Within r2SCAN+rVV10 shifted to the HSE06 gap, monoclinic PbSiH2F8 in C2/m, no. 12 is found to have a refractive index at long wavelengths of 1.52, an electronic permittivity of 2.31, a refractive index at 589 nm of 1.53, a birefringence at long wavelengths of 0.071, a birefringence at 589 nm of 0.073 and a Abbe number of 61.
orthorhombic RbH2SeI in Pmma, no. 51 was studied in r2SCAN+rVV10 shifted to the HSE06 gap, where its refractive index at long wavelengths equals 1.75, its electronic permittivity equals 3.05, its refractive index at 589 nm equals 1.79, its birefringence at long wavelengths equals 0.142, its birefringence at 589 nm equals 0.165 and its Abbe number equals 22.
monoclinic KNbOBr2Cl2 in C2, no. 5 was studied in r2SCAN+rVV10 shifted to the HSE06 gap, where its refractive index at long wavelengths equals 2.02, its electronic permittivity equals 4.09, its refractive index at 589 nm equals 2.15, its birefringence at long wavelengths equals 0.230, its birefringence at 589 nm equals 0.346 and its Abbe number equals 9.1.
Within r2SCAN shifted to the HSE06 gap, tetragonal K2BaAm2O7 in I4/mmm, no. 139 is found to have a refractive index at long wavelengths of 2.09, an electronic permittivity of 4.39, a refractive index at 589 nm of 2.19, a birefringence at long wavelengths of 0.066, a birefringence at 589 nm of 0.053 and a Abbe number of 13.
Within r2SCAN shifted to the HSE06 gap, KGd2AgS4 in Cmcm is found to have a refractive index at long wavelengths of 2.37, an electronic permittivity of 5.62, a refractive index at 589 nm of 2.53, a birefringence at long wavelengths of 0.087, a birefringence at 589 nm of 0.111 and an onset of direct absorption at 1 per μm of 2.63 eV.
trigonal Gd6MnSi2S14 in P3, no. 143 was studied in r2SCAN shifted to the HSE06 gap, where its refractive index at long wavelengths equals 2.53, its electronic permittivity equals 6.39, its refractive index at 589 nm equals 2.68, its birefringence at long wavelengths equals 0.006, its birefringence at 589 nm equals 0.013 and its onset of direct absorption at 1 per μm equals 2.59 eV.
tetragonal Ti3Pd4Sb4 in I-42m, no. 121 was studied in r2SCAN shifted to the HSE06 gap, where its refractive index at long wavelengths equals 4.34, its electronic permittivity equals 18.8, its refractive index at 589 nm equals 4.95, its birefringence at long wavelengths equals 0.031, its birefringence at 589 nm equals 0.038 and its onset of direct absorption at 1 per μm equals 1.34 eV.
Within r2SCAN+rVV10 shifted to the HSE06 gap, Ba5Sb2AsO in Cmc21 is found to have a refractive index at long wavelengths of 3.20, an electronic permittivity of 10.2, a refractive index at 589 nm of 3.16, a birefringence at long wavelengths of 0.811, a birefringence at 589 nm of 0.531 and an onset of direct absorption at 1 per μm of 0.69 eV.
Within r2SCAN+rVV10 shifted to the HSE06 gap, monoclinic Fr2Ga2As2O in C2/m, no. 12 is found to have a refractive index at long wavelengths of 2.62, an electronic permittivity of 6.84, a refractive index at 589 nm of 2.99, a birefringence at long wavelengths of 0.445, a birefringence at 589 nm of 0.847 and an onset of direct absorption at 1 per μm of 1.90 eV.
Within r2SCAN+rVV10 shifted to the HSE06 gap, tetragonal Rb2NaInBr6 in I4/m, no. 87 is found to have a refractive index at long wavelengths of 1.79, an electronic permittivity of 3.22, a refractive index at 589 nm of 1.84, a birefringence at long wavelengths of 0.000, a birefringence at 589 nm of 0.001 and a Abbe number of 24.
Li2Fe2Cl7 in C2/m was studied in r2SCAN+U+rVV10 shifted to the HSE06 gap, where its refractive index at long wavelengths equals 2.10, its electronic permittivity equals 4.39, its refractive index at 589 nm equals 1.45, its birefringence at long wavelengths equals 1.102, its birefringence at 589 nm equals 1.244 and its onset of direct absorption at 1 per μm equals 1.08 eV.
CuCrGeS4 in Imma was studied in r2SCAN shifted to the HSE06 gap, where its refractive index at long wavelengths equals 3.31, its electronic permittivity equals 11.0, its refractive index at 589 nm equals 3.79, its birefringence at long wavelengths equals 0.115, its birefringence at 589 nm equals 0.213 and its onset of direct absorption at 1 per μm equals 0.89 eV.